| Formula | Space group | Method | Remark | Hole mobility at 300 K (normal to the strained plane) [cm²/(V s)] |
|---|---|---|---|---|
| 3R-MoTe2 | R3m | PBEsol on HSE06 bands + SOC | doubtful | 23.22 |